First-principles data

r2SCAN predicts that BaCaN4 (#5) has a density of states N(E) averaged over approximately EF ± 0.4 eV of 0.470 states/eV per atom.
TM predicts that a neutral Bi vacancy (VBi) in PtPdAuBi (#216) (calculated in a cell of 32 atoms) (remark: doubtful) has a density of states N(E) averaged over approximately EF ± 0.4 eV of 0.469 states/eV per atom.
PBEsol gives a Se atom occupying an O lattice site (SeO) (4-fold site) in La2Ni2O5 (#15) (1 in every 20 substituted) (remark: doubtful: the moment doesn't fit the electron count, so bands are partly filled on this k-mesh) a density of states N(E) averaged over approximately EF ± 0.4 eV of 0.277 states/eV per atom, a spin polarization near the Fermi level of -40.30 %, a total magnetization of the cell of 5.368 μB and a max. atomic spin moment ms of 1.046 μB.
rev-vdW-DF2 gives Nb9TeSe5 (Fmm2) (remark: doubtful: the average over energy may be far from the value at the Fermi level itself, and can even change the other way) a density of states N(E) averaged over approximately EF ± 0.4 eV of 0.543 states/eV per atom.
r2SCAN+SOC predicts that Ti substituting for Ta in TaNbW2 (P4/mmm) (1 in 8) has a density of states N(E) averaged over approximately EF ± 0.4 eV of 0.802 states/eV per atom.
r2SCAN+SOC predicts that a Zn atom occupying a Ga lattice site (ZnGa) in Zr6AuGa (#200) (1 in every 4 substituted) has a density of states N(E) averaged over approximately EF ± 0.4 eV of 0.869 states/eV per atom.
HSE06 gives an Au atom occupying an Ir lattice site (AuIr) in HfIrAl2 (#63) (1 in every 8 substituted) a density of states N(E) averaged over approximately EF ± 0.4 eV of 0.277 states/eV per atom.
r2SCAN predicts that CuGeAsTe (#160) has a density of states N(E) averaged over approximately EF ± 0.4 eV of 0.273 states/eV per atom.
PBEsol gives a Pb atom occupying an Ag lattice site (PbAg) in Pt9AgCu2 (#123) (1 in every 4 substituted) a density of states N(E) averaged over approximately EF ± 0.4 eV of 0.855 states/eV per atom.
HSE06 predicts that Ag5Cu3 (C2/m) (remark: doubtful) has a density of states N(E) averaged over approximately EF ± 0.4 eV of 0.214 states/eV per atom.
r2SCAN+D3(BJ)-ATM predicts that a neutral S vacancy (VS) (site 4 of 6) in TaW2S6 (#8) (calculated in a cell of 27 atoms) has a density of states N(E) averaged over approximately EF ± 0.4 eV of 0.340 states/eV per atom.
optB88-vdW predicts that Nb2MoReS8 (#44) has a density of states N(E) averaged over approximately EF ± 0.4 eV of 0.516 states/eV per atom.
WC predicts that Nb2CN (#156) has a density of states N(E) averaged over approximately EF ± 0.4 eV of 0.378 states/eV per atom.
r2SCAN+rVV10 predicts that a Sb atom occupying a Sn lattice site (SbSn) in antiperovskite Co3SnC (1 in every 7 substituted) has a density of states N(E) averaged over approximately EF ± 0.4 eV of 0.510 states/eV per atom, a spin polarization near the Fermi level of -30.64 %, a total magnetization of the cell of 20.04 μB and a max. atomic spin moment ms of 0.995 μB.
HSE06 gives a Sb atom occupying a Bi lattice site (SbBi) in Bi2Pd (#225) (1 in every 16 substituted) a density of states N(E) averaged over approximately EF ± 0.4 eV of 0.327 states/eV per atom.
SG4 gives Nb2VCN2 (#6) a density of states N(E) averaged over approximately EF ± 0.4 eV of 0.509 states/eV per atom.